Q: What does DFT-r2SCAN give for Fe3V2Ta in #123?
A: The theoretical band-gap energy (incl. SOC) is 0.00 eV.